Calculated properties

Cu1 Mg1 Nd1 Se3 [No. 11] by r2SCAN => effective mass of electrons along the crystallographic a axis 0.31 m₀, b-axis electron effective mass 0.39 m₀, conduction-band effective mass normal to the (001) plane 1.2 m₀
Cu1 Sc1 Se2 [No. 12] by r2SCAN => stiffness matrix element C11 115 GPa, stiffness matrix element C12 50.6 GPa, stiffness matrix element C13 34.2 GPa, stiffness matrix element C22 129 GPa, stiffness matrix element C23 26.9 GPa, stiffness matrix element C33 96.4 GPa
Ca1 Mg2 Y1 [No. 225] by r2SCAN => DOS(E_F) 0.77 per eV per atom
Ba1 Ge3 S9 Sr2 [No. 2] by r2SCAN+rVV10 => stiffness matrix element C44 15.9 GPa, stiffness matrix element C55 16.6 GPa, stiffness matrix element C66 19.1 GPa, stiffness matrix element C14 2.2 GPa, stiffness matrix element C15 4.9 GPa, stiffness matrix element C16 7.1 GPa
Si7 Ti4 Zn1 [No. 119] by r2SCAN => K_0 135 GPa
La1 Sc3 Te6 [No. 11] by r2SCAN+rVV10 => electron effective mass 0.86 m₀
Ba1 Na1 O3 Tl1 [No. 15] by r2SCAN => E_above_hull 0.0 meV atom⁻¹, cohesive energy of the solid 4.02 eV/atom, mass per unit volume 7.02 g/cm3, ΔH_f (incl. SOC) -1.719 eV/atom
Fe1 O7 P2 [No. 12] by r2SCAN+U => number of electrons in occupied 3d states per Fe atom 5.6, iron 3d band centre (filled states only, valence band top at zero) -5.91 eV, number of electrons in occupied 3p states per P atom 1.0, phosphorus 3p band centre (filled states only, valence band top at zero) -5.51 eV, number of electrons in occupied 2p states per O atom 5.0, oxygen 2p band centre (filled states only, valence band top at zero) -3.14 eV
Cl4 La3 Np1 O4 [No. 99] by r2SCAN+U => computed direct gap E_g^dir 2.12 eV, computed E_gap with SO coupling 1.57 eV
Al1 Cu2 Ga1 Ir2 Ti2 [No. 115] by r2SCAN => DOS(E_F) 0.82 per eV per atom
Ag1 Co1 O6 Se2 [No. 33] by r2SCAN+U shifted to the HSE06 gap => optical absorption edge at 1 μm⁻¹ (direct transitions only) 3.22 eV, computed onset–gap separation (E_onset − E_gap) 0.35 eV, optical absorption edge at 10 μm⁻¹ (direct transitions only) 3.88 eV, 589 nm absorption coefficient due to k-conserving transitions 0.00 per μm, ideal solar cell efficiency for a 0.5 μm thick absorber with direct absorption only 2.5 %
Pa2 Rb2 Te6 U1 [No. 12] by r2SCAN+rVV10 => electronic density of states N(E_F) with SO coupling 0.44 per eV per atom